{"compound": "amorphous InGaZnO4 quenched at 3 K/ps", "system": "Zn atom (neighbours O at 1.88, 1.91, 1.92 and 2.07 Å; nearest metal Zn at 2.89 Å; 2.64 Å from the defect) at an O vacancy (charge +1; the missing O was bonded to 1 In, 1 Ga and 2 Zn; nearest metals In at 1.7 Å, Ga at 2.0 Å, Zn at 2.3 Å, Zn at 2.6 Å and Ga at 3.5 Å)", "method": "HSE06 on r2SCAN geometries", "remark": "not checked against measurements; a learned potential made the glass; the isotropic part lacks core polarization; this form is never the stable one in HSE06", "isotropic ⁶⁷Zn hyperfine coupling [MHz]": -6.2, "principal ⁶⁷Zn hyperfine value (smallest in size) [MHz]": -5.3, "principal ⁶⁷Zn hyperfine value (middle in size) [MHz]": -6.0, "principal ⁶⁷Zn hyperfine value (largest in size) [MHz]": -7.2}